Simulation summary

an O vacancy with added H near the interface of amorphous Al2O3 on amorphous InGaZn4O7, 0.4 Å into the amorphous Al2O3 from interface 2 / hybrid DFT (HSE06) (remark: one site in one model; shallow levels aren't counted; the passivant doesn't stay bonded at the defect; a nearby site is lower; a lower state of another sort isn't counted; includes a wider rearrangement of the stack) / stable charge across the gap of amorphous InGaZn4O7: 3 e
near-interface oxygen vacancy in a-HfO2/a-InGaZn4O7, in the amorphous HfO2, 5.4 Å away from interface 1 / TASK (remark: one site in one model; shallow levels aren't counted; the defect moves or rebonds away from this site; a lower structure may be missing) / stable charge across the gap of amorphous InGaZn4O7: 2 e